r²SCAN predicts that Hf1 Mn1 Sb2 in P-3m1 has a volume of 23.4 Å³/atom.
r²SCAN predicts that Cu1 Mg2 O8 V2 in P2_1/c has a volume of 11.0 Å³/atom.
r²SCAN+rVV10 gives Cu2 O6 Se3 in P-1 a volume of 15.3 Å³/atom.
r²SCAN gives Cr1 P2 S7 Tl1 in C2 a volume of 23.8 Å³/atom.
r²SCAN+U+rVV10 gives AgCrSnCl6 in P312 a volume of 24.6 Å³/atom.
r²SCAN predicts that La2Au3Si in Fmmm has a volume of 23.9 Å³/atom.
r²SCAN gives La2 Pd8 Sb1 in Amm2 a volume of 19.8 Å³/atom.
r²SCAN predicts that O6 Rb3 Sc1 Y2 in C2/m has a volume of 16.2 Å³/atom.
r²SCAN gives Fe2Co3Pt2 in C2/m a volume of 12.8 Å³/atom.
r²SCAN+rVV10 gives Br6 Cs1 Pb1 Tl1 in P312 a volume of 41.3 Å³/atom.
r²SCAN predicts that Mg3 Pt2 Sc3 in P-62m has a volume of 20.4 Å³/atom.
r²SCAN gives Cr1 N1 Ti1 in P4/nmm a volume of 10.7 Å³/atom.
r²SCAN gives Al5 Au6 Mg1 in Cmmm a volume of 16.3 Å³/atom.
r²SCAN+rVV10 gives AcSiI in P-3m1 a volume of 33.1 Å³/atom.
r²SCAN gives Ca2 F8 Sn1 Zn1 in P2/m a volume of 13.5 Å³/atom.
r²SCAN predicts that Gd2HfO5 in Pnma has a volume of 14.7 Å³/atom.
r²SCAN gives Ca3 Ge2 Pd2 in Pbcm a volume of 22.1 Å³/atom.
r²SCAN+rVV10 predicts that Mg1 Np1 S4 Tl2 in P2/m has a volume of 24.5 Å³/atom.
r²SCAN gives In3 Mg1 Pd12 in P4/mmm a volume of 15.8 Å³/atom.
r²SCAN gives C2 In1 Ta1 V2 in P6_3/mmc a volume of 12.7 Å³/atom.
r²SCAN gives Ni12 Ti1 Zn3 in P4/mmm a volume of 11.1 Å³/atom.
r²SCAN+rVV10 gives C22H16Cl2N6O4 in P-1 a volume of 10.5 Å³/atom.
r²SCAN+U gives F5 Mn6 O7 in P1 a volume of 11.0 Å³/atom.
r²SCAN gives BaAg5Ga2 in Immm a volume of 21.4 Å³/atom.